Simulation summary

crystal, space group, system, experimental value, functional, result
Ca2Rh3, Cmce, -, -, r²SCAN, calculated density 6.36 g/cm^3; formation energy with respect to competing phases 72 meV atom⁻¹; energy of cohesion 4.45 eV per atom; N(E_F) 0.60 per eV per atom
cubic Zn3Sc3N, Fd-3m, -, -, r²SCAN+rVV10, calculated density 5.36 g/cm^3; formation energy with respect to competing phases -6 meV atom⁻¹; energy of cohesion 4.15 eV per atom; N(E_F) 0.42 per eV per atom
tetragonal IrSc2O6, P42/mnm, -, -, r²SCAN, calculated density 5.98 g/cm^3; formation energy with respect to competing phases 46 meV atom⁻¹; energy of cohesion 5.98 eV per atom
orthorhombic IrMnY, Pnma, -, -, r²SCAN+rVV10, calculated density 9.73 g/cm^3; formation energy with respect to competing phases -59 meV atom⁻¹; energy of cohesion 5.83 eV per atom; N(E_F) 0.43 per eV per atom
α-SnS, Pnma, -, "density = 5.08 g/cm³ (288 to 298 K), cohesive energy = 3.53 eV per atom (heats of formation)", r²SCAN+rVV10, calculated density 5.10 g/cm^3; formation energy with respect to competing phases -87 meV atom⁻¹; energy of cohesion 3.79 eV per atom
hexagonal MnNiGe, P63/mmc, -, -, r²SCAN, calculated density 7.89 g/cm^3; formation energy with respect to competing phases 39 meV atom⁻¹; energy of cohesion 4.21 eV per atom; N(E_F) 0.31 per eV per atom
NaYO2, R-3m, -, -, r²SCAN, calculated density 4.33 g/cm^3; formation energy with respect to competing phases 10 meV atom⁻¹; energy of cohesion 5.76 eV per atom
tetragonal Al3Fe, P42/mnm, -, Al3Fe (C2/m): density = 3.896 g/cm³, r²SCAN, calculated density 3.73 g/cm^3; formation energy with respect to competing phases 19 meV atom⁻¹; energy of cohesion 4.07 eV per atom
monoclinic Pd4B, C2/c, -, -, r²SCAN, calculated density 10.66 g/cm^3; formation energy with respect to competing phases -4 meV atom⁻¹; energy of cohesion 4.76 eV per atom; N(E_F) 0.28 per eV per atom
orthorhombic Ag2GeTe3, Imm2, -, -, r²SCAN+rVV10, calculated density 6.03 g/cm^3; formation energy with respect to competing phases 21 meV atom⁻¹; energy of cohesion 3.03 eV per atom; N(E_F) 0.17 per eV per atom
orthorhombic Al3Zr10Sb3, Fmm2, -, -, r²SCAN, calculated density 6.59 g/cm^3; formation energy with respect to competing phases 4 meV atom⁻¹; energy of cohesion 5.38 eV per atom; N(E_F) 0.58 per eV per atom
Y4GaN3, P63/mmc, -, -, r²SCAN, calculated density 5.64 g/cm^3; formation energy with respect to competing phases 83 meV atom⁻¹; energy of cohesion 5.79 eV per atom; N(E_F) 0.23 per eV per atom
Y15NiSe16S16, P1, -, -, r²SCAN, calculated density 4.48 g/cm^3; formation energy with respect to competing phases 37 meV atom⁻¹; energy of cohesion 5.03 eV per atom
orthorhombic NiGd4Te2, Pnma, -, -, r²SCAN, calculated density 8.16 g/cm^3; formation energy with respect to competing phases 3 meV atom⁻¹; energy of cohesion 4.62 eV per atom; N(E_F) 0.67 per eV per atom
trigonal MgGeTeO6, P-31c, -, -, r²SCAN, calculated density 5.47 g/cm^3; formation energy with respect to competing phases -3 meV atom⁻¹; energy of cohesion 4.56 eV per atom
Ti4SiC3 MAX phase, -, spin polarisation off, Ti4SiC3 (P63/mmc): density = 4.59 g/cm³ (theoretical density from lattice parameters), r²SCAN, calculated density 4.59 g/cm^3; energy of cohesion 6.72 eV per atom; N(E_F) 0.355 per eV per atom
rhombohedral BiLuS3, R3c, -, -, r²SCAN, calculated density 6.24 g/cm^3; formation energy with respect to competing phases 29 meV atom⁻¹; energy of cohesion 4.44 eV per atom
tetragonal Cu2PtSc, I4/mmm, -, -, r²SCAN, calculated density 10.57 g/cm^3; formation energy with respect to competing phases 40 meV atom⁻¹; energy of cohesion 4.99 eV per atom; N(E_F) 0.40 per eV per atom
Cs2SiP2, Ibam, -, -, r²SCAN, calculated density 3.53 g/cm^3; formation energy with respect to competing phases -119 meV atom⁻¹; energy of cohesion 3.18 eV per atom
CuNb4Se8, P63/mmc, -, -, r²SCAN+rVV10, calculated density 6.68 g/cm^3; formation energy with respect to competing phases -4 meV atom⁻¹; energy of cohesion 5.01 eV per atom; N(E_F) 0.45 per eV per atom
orthorhombic PtIr2Ru2B5, Imm2, -, -, r²SCAN, calculated density 13.09 g/cm^3; formation energy with respect to competing phases 29 meV atom⁻¹; energy of cohesion 6.64 eV per atom; N(E_F) 0.45 per eV per atom
hexagonal ordered Mg0.9375Zn0.0625, P-6m2, -, -, r²SCAN, calculated density 2.04 g/cm^3; formation energy with respect to competing phases 19 meV atom⁻¹; energy of cohesion 1.69 eV per atom; N(E_F) 0.34 per eV per atom
monoclinic Fe7Ca2O11, C2/m, -, -, r²SCAN+rVV10, calculated density 5.18 g/cm^3; formation energy with respect to competing phases 22 meV atom⁻¹; energy of cohesion 5.48 eV per atom; N(E_F) 0.23 per eV per atom
orthorhombic Sn2V, Fddd, spin polarisation off, -, r²SCAN+rVV10, calculated density 8.01 g/cm^3; energy of cohesion 3.98 eV per atom; N(E_F) 0.649 per eV per atom
MnFe4Al3, P4/mmm, -, -, r²SCAN, calculated density 5.82 g/cm^3; formation energy with respect to competing phases 107 meV atom⁻¹; energy of cohesion 4.23 eV per atom; N(E_F) 0.46 per eV per atom
monoclinic TlKCO3, C2/m, -, -, r²SCAN+rVV10, calculated density 4.82 g/cm^3; formation energy with respect to competing phases 28 meV atom⁻¹; energy of cohesion 4.83 eV per atom
Mg8PdPt2, Immm, -, -, r²SCAN, calculated density 5.76 g/cm^3; formation energy with respect to competing phases 34 meV atom⁻¹; energy of cohesion 3.21 eV per atom; N(E_F) 0.30 per eV per atom
pucherite (VBiO4), -, -, density = 6.69 g/cm³ (pucherite), r²SCAN, calculated density 6.74 g/cm^3; formation energy with respect to competing phases 8 meV atom⁻¹; energy of cohesion 5.14 eV per atom
tetragonal NbSiO4, I41/amd, -, -, r²SCAN, calculated density 4.80 g/cm^3; formation energy with respect to competing phases 101 meV atom⁻¹; energy of cohesion 6.55 eV per atom
MgO, -, -, "density = 3.6 g/cm³ (periclase, 298 K), cohesive energy = 5.17 eV per atom (cubic, atomization enthalpy at 298 K, thermochemical cycle)", r²SCAN, calculated density 3.60 g/cm^3; formation energy with respect to competing phases -1570 meV atom⁻¹; energy of cohesion 5.25 eV per atom
orthorhombic Ga3Ru2Nd3, Cmcm, -, -, r²SCAN, calculated density 8.15 g/cm^3; formation energy with respect to competing phases -1 meV atom⁻¹; N(E_F) 0.39 per eV per atom
monoclinic SmLiO2, P21/c, -, "density = 6.64 g/cm³ (δ, powder, from unit cell)", r²SCAN, calculated density 6.66 g/cm^3; formation energy with respect to competing phases -10 meV atom⁻¹